{"compound": "the gas-phase abstraction Ru(chd)(CO)3 + H → Ru(cyclo[CH2CHCHCHCHCH])(CO)3 + H2", "system": "chd: 1,3-cyclohexadiene", "method": "ωB97M-V//ωB97X-D3(BJ)", "remark": "this method missed its lab check on activation energies", "activation enthalpy at 298 K (from separated reactants, doublet path) [kJ/mol]": 13.9}
{"compound": "gaseous Mo(NtBu)(NMe2)2", "system": "name: (tert-butylimido)bis(dimethylamido)molybdenum", "method": "B2GP-PLYP-D3(BJ)//ωB97X-D3(BJ)", "remark": "not checked against measurements; spin-contaminated", "anion vertical detachment energy [eV]": 0.77}
{"compound": "InGaZnO4 quenched into the amorphous state at 270 K ps⁻¹", "system": "O atom (bonded to 1 In and 2 Ga; to 1 In, 2 Ga and 1 Zn without the defect; 3.32 Å from the defect) at an O vacancy (charge 0; the missing O was bonded to 1 In, 1 Ga and 2 Zn; nearest metals Zn at 1.8 Å, Ga at 1.9 Å, In at 2.0 Å, Zn at 2.5 Å and Zn at 3.7 Å)", "method": "r2SCAN meta-GGA", "remark": "not checked against measurements; a learned potential made the glass; with the core hole its sign may differ", "initial-state O 1s binding-energy shift (relative to its element's mean in the defect-free film) [eV]": 0.07, "initial-state O 1s binding-energy shift (relative to the same atom without the defect) [eV]": -0.07}
{"compound": "Si(100)-2×1 with the dangling bond of every dimer atom saturated by one F", "system": "etch step (*Si)2(*SiF)SiF + HF(g) → (*Si)(*SiF)SiF2 + *SiH (HF breaking the Si-Si back bond; biaxially strained by -2%), supercell cross-section 1.14 nm²", "method": "HSE06-D3(BJ)//r²SCAN+rVV10", "remark": "r2SCAN+rVV10 missed its lab check on barriers", "activation barrier (from the adsorbed state) [eV]": 1.69, "transition-state energy (relative to the separated reactants) [eV]": 1.38, "reverse barrier [eV]": 1.87, "overall barrier (largest rise from any state to a later one) [eV]": 1.69}
{"compound": "the aqueous cleavage of the Si-O bond of Si(OSiH3)2F-OSiH3 (a cluster model of SiO2) by HF2⁻", "system": "3 further explicit waters, etchant at 1 mol/L, associative path", "method": "PBE0-D3(BJ)/SMD//B3LYP-D4", "remark": "this method missed its lab check", "Gibbs energy of the reactant complex relative to the separated reactants (25 °C) [kJ/mol]": 28.6, "Gibbs energy of the first transition state relative to the separated reactants (Si-F forms, 25 °C) [kJ/mol]": 47.3, "Gibbs energy of the first intermediate relative to the separated reactants (adduct, 25 °C) [kJ/mol]": 22.8, "Gibbs energy of the second transition state relative to the separated reactants (Si-F forms and 3 H transfers, 25 °C) [kJ/mol]": 60.7, "Gibbs energy of the second intermediate relative to the separated reactants (adduct, 25 °C) [kJ/mol]": 33.9, "Gibbs energy of the third transition state relative to the separated reactants (Si-O breaks, 25 °C) [kJ/mol]": 39.3}
{"compound": "reaction Ru(cymene)(tmm)* + O* → Ru(cymene)* + CH2C(CH2)CH2O* on Ru(0001)", "system": "cymene: p-cymene, tmm: trimethylenemethane", "method": "rev-vdW-DF2", "remark": "this method missed its lab check; the path may rise further; only an estimate, as no saddle converged", "activation barrier from the separately adsorbed reactants [eV]": 1.13}
{"compound": "hydrogen interstitial close to the amorphous HfO2/amorphous InGaZnO4 interface", "system": "3.3 Å deep in amorphous HfO2 measured from interface 2, site bonded to 1 O for charge +1 and to 1 Hf + 1 In for charge -1, Fermi level at the VBM of amorphous InGaZnO4, H2 molecules as reservoir", "method": "HSE06 hybrid DFT", "remark": "one site in one model; not checked against measurements", "formation energy (charge +1) [eV]": -3.13}
{"compound": "single Li impurity in carbon-doped silicon oxide (SiCOH) with 25% CH2 bridging", "system": "q = +1 e, averaged over the simulation cells", "method": "r2SCAN meta-GGA", "remark": "the glass is a bond-switching model", "Bader charge of Li (at the transition state of migration) [e]": 0.93, "net spin moment (at the transition state of migration) [μB]": 0, "distance from Li to its nearest atom (at the transition state of migration) [Å]": 2.03, "strain energy of the glass (at the transition state of migration) [eV]": 0.53}